r2SCAN meta-GGA run on interstitial Mo solute atom in hydrogenated amorphous silicon carbonitride SiCN:H (39% H), q = 0, ensemble mean over amorphous models, lowest-energy site in each (remark: the glass is a bond-switching model) finished: atoms-in-molecules (AIM) charge on Mo = 0.90 e, M_tot = 1 Bohr magnetons